DFT results

Crystal & Case & Method & Remark & Mean energy of the minority-spin Ce f level in the conduction band (above the valence band edge) [eV] & Bottom of the minority-spin Ce f level in the conduction band (above the valence band edge) [eV] & Top of the minority-spin Ce f level in the conduction band (above the valence band edge) [eV] & Filling of the minority-spin Ce f level in the conduction band [%] & Share on Ce of the minority-spin Ce f level in the conduction band [%] \\
\hline
MgZnO$_2$ (Pmc21) with 12.5% of the Zn sites occupied by Ce (2.6×10²¹ cm⁻³) & ordered alloy, periodic array of neutral dopants, at the undoped r2SCAN lattice, no spin-orbit coupling & r²SCAN & not checked against measurements; dopant states pin the Fermi level, so the carrier count is an estimate & 5.99 & 4.87 & 8.62 & 0.0 & 77 \\